{"compound": "amorphous In-Ga-Zn oxide (In:Ga:Zn = 3:1:1)", "system": "nearest metal to an H on metal at interstitial H (charge -1)", "method": "r2SCAN ΔSCF", "remark": "not checked against measurements; a learned potential made the glass; without the cell's charged background, about 0.2 eV higher per unit of positive charge; some sites include a lasting rearrangement of the glass; most sites probably have a lower form", "core-level Zn 2p binding-energy shift (relative to its element's mean in the defect-free film, mean over 11 sites where that is Zn) [eV]": 0.11, "core-level Zn 2p binding-energy shift (relative to its element's mean in the defect-free film, lowest of 11 sites where that is Zn) [eV]": -0.18, "core-level Zn 2p binding-energy shift (relative to its element's mean in the defect-free film, highest of 11 sites where that is Zn) [eV]": 0.37, "core-level Zn 2p binding-energy shift (relative to its element's mean in the defect-free film, mean over the 7 sites where it's bonded to 3 O and 1 H) [eV]": 0.04, "core-level Zn 2p binding-energy shift (relative to its element's mean in the defect-free film, mean over the 4 sites where it's bonded to 4 O and 1 H) [eV]": 0.22}
{"compound": "Pt cluster with 5 atoms on θ-TaN(0001), the next N sites being fully occupied by NH", "system": "lowest-energy structure found, unreacted with the surface", "method": "r2SCAN+rVV10", "remark": "this method missed its lab check; a larger cell may hold a lower, longer shape; rests on an intact structure that is metastable against reacting with the surface; the program warned about an electronic state; the slab's magnetism may be an artefact; an idealized termination", "binding energy per atom against isolated adatoms (positive if bound) [eV]": 1.80, "energy to detach one atom as an isolated adatom [eV]": 2.72, "energy per atom relative to the bulk metal [eV]": 2.31, "binding energy per atom against free atoms (positive if bound) [eV]": 3.80, "energy to split into adsorbed clusters of 3 and 2 atoms [eV]": 2.98}
{"compound": "indium arsenide (InAs)", "space_group": "F-43m, No. 216", "system": "[100] compression with full transverse and shear relaxation", "method": "r²SCAN", "distance between the In-As neighbours that the load stretches most (at 0% compressive strain) [Å]": 2.646, "distance between the In-As neighbours that the load stretches most (at 0.8% compressive strain) [Å]": 2.644, "distance between the In-As neighbours that the load stretches most (at 2% compressive strain) [Å]": 2.641, "distance between the In-As neighbours that the load stretches most (at 4% compressive strain) [Å]": 2.637, "distance between the In-As neighbours that the load stretches most (at 6% compressive strain) [Å]": 2.635, "distance between the In-As neighbours that the load stretches most (at 8% compressive strain) [Å]": 2.633}
{"compound": "first transition state for cleavage of the Si–O bond in the SiO2 cluster model Si(OSiH3)(OH)2-OSiH3 by HF2⁻ in aqueous solution", "system": "6 further explicit waters, etchant at 1 mol/L, associative path; at this point: Si-F forms", "method": "B3LYP-D4/C-PCM", "Si-O distance (bond to the leaving group) [Å]": 1.645, "magnitude of the imaginary frequency [cm-1]": 116, "Si-F distance (forming bond) [Å]": 2.079, "angle between the forming bond and the bond to the leaving group [degrees]": 85}
{"compound": "amorphous InGaZnO_x (In/Ga/Zn molar ratio 2/3/1)", "system": "Ga atom (bonded to 4 O at 1.81 to 1.87 Å) (the lower in coupling of 2 such), sample 4, generated by quenching, no defect introduced", "method": "LAK on r2SCAN geometries", "remark": "such values missed their lab check; a learned potential made the glass", "quadrupole coupling C_Q of ⁷¹Ga [MHz]": -16.0}
{"compound": "amorphous ternary oxide containing gallium and zinc in a mole ratio of 1 to 5", "system": "Ga atom (bonded to 4 O and 1 H; to 4 O without the defect; 1.84 Å from the defect) at an O vacancy holding one H (charge -1; as H on metal; the missing O was bonded to 1 Ga and 3 Zn; nearest metals Ga at 1.6 Å, Zn at 1.8 Å, Zn at 2.1 Å, Zn at 2.7 Å and Ga at 3.2 Å)", "method": "HSE06 on r2SCAN geometries", "remark": "such values missed their lab check; a learned potential made the glass; metals trap two of the electrons, and in HSE06 such forms are almost never as stable as charge +1", "quadrupole coupling C_Q of ⁷¹Ga [MHz]": -6.4}
{"compound": "bilayer of BiTeBr (Te-Bi-Br from the bottom) in AbC CbA stacking", "system": "site letters run upward through the stack, cations lowercase and anions uppercase", "method": "r2SCAN+rVV10", "remark": "not checked against measurements", "energy relative to AbC AcB stacking [meV per unit cell]": 81.61, "interlayer spacing between the facing atomic planes [Å]": 3.947, "electrostatic potential step (vacuum above minus below) [mV]": -1573.5}
{"compound": "the second transition state in the aqueous cleavage of the Si-H bond of Si(CH3)3-H (a cluster model of hydrogen-rich SiC or SiCO) by OH⁻", "system": "3 further explicit waters, etchant at 1 mol/L, associative path; at this point: Si-H breaks", "method": "B3LYP-D4/C-PCM", "Si-H distance (bond to the leaving group) [Å]": 2.241, "magnitude of the imaginary frequency [cm-1]": 215}
{"compound": "amorphous In-Ga oxide (In:Ga = 3:1)", "system": "In atom (neighbours O at 2.07, 2.19, 2.21, 2.24 and 2.31 Å; H at 1.80 Å; nearest metal Ga at 3.07 Å; 1.8 Å from the defect) at interstitial H (charge -1; as H on metal; nearest metals In at 1.8 Å, In at 1.9 Å, In at 2.9 Å, In at 3.2 Å and In at 3.3 Å)", "method": "HSE06 ΔSCF on r2SCAN geometries", "remark": "not checked against measurements; a learned potential made the glass; usually not the lowest form at this charge; without the cell's charged background, about 0.2 eV higher per unit of positive charge", "core-level In 3d binding-energy shift (relative to its element's mean in the defect-free film) [eV]": -0.44}
{"compound": "the reaction cyclo[CH(SiCl2)CHCHCHCH]* → (Cp)* + SiCl2* on Si-terminated HfSi(210) (axes b < c < a)", "method": "rev-vdW-DF2", "remark": "not checked against measurements", "reaction energy (each species adsorbed separately) [eV]": -0.42}
{"compound": "Cd–Se bond cleavage in Cd(OH)(H2O)2-SeH (a cluster model of CdSe) by HF in aqueous solution", "system": "with 3 extra explicit water molecules and 1 M etchant, route where the new group first attaches to the metal", "method": "r2SCAN-D4/SMD//B3LYP-D4", "remark": "this method missed its lab check; the change with temperature is unreliable; the metal has fewer neighbors than in many solids, so may react far more easily than its film; the metal may hold too few waters; ωB97M-V's barriers on metals are below measured ones", "log10 of the Eyring rate per bond in s⁻¹ (80 °C, 1 mol/L of etchant)": 3.6}
{"compound": "fcc Ni", "system": "defect pair of zinc at a substitutional site and the vacancy (Zn_Ni–V_Ni), lowest-energy state along the hop path", "method": "RPBE", "remark": "this method missed its lab check", "relaxation volume [Å³]": -1.5}
{"compound": "gas-phase reaction between SiH3N(CH3)2 and GeH2 yielding the insertion product CH3N(CH3)SiH2GeH3", "method": "ωB97X-D3(BJ)", "Hirshfeld charge on the Si in the product [e]": 0.28, "Hirshfeld charge on the Ge in the product [e]": 0.14}
{"compound": "pristine p(2×2)-reconstructed Ge(100) with buckled dimers", "system": "N atom (bonded to H and 2 C, and to Ge of the surface) of intact adsorbed HNMe2, adsorbate coverage of 0.78 per nm²", "method": "r2SCAN ΔSCF on r2SCAN+rVV10 geometries", "core-level N 1s binding energy (from the vacuum level of the adsorbate-free surface, calibrated to one measured line) [eV]": 405.68}
{"compound": "amorphous ternary oxide containing indium and gallium in a mole ratio of 1 to 1", "system": "O atom (bonded to 2 In and 1 Ga; 3.88 Å from the defect) at an O vacancy holding two H (charge +2; as one H on metal and a hydroxyl; the missing O was bonded to 2 In and 2 Ga; nearest metals Ga at 2.0 Å, In at 2.3 Å, Ga at 2.3 Å, In at 3.0 Å and In at 3.3 Å)", "method": "HSE06 on r2SCAN geometries", "remark": "such values missed their lab check; a learned potential made the glass", "quadrupole coupling C_Q of ¹⁷O [MHz]": 4.87}
{"compound": "tungsten oxide (WO3)", "space_group": "P21/c, No. 14", "system": "gold substitutional on tungsten (Au_W)", "method": "G0W0@r2SCAN + r2SCAN relaxation energies", "remark": "spin-orbit coupling matters here, and is left out; less sure for a partly filled d or f shell; the host's gap is unsure; not converged with the cell's size; not checked against measurements", "transition level above valence band (0/-1) [eV]": 1.21}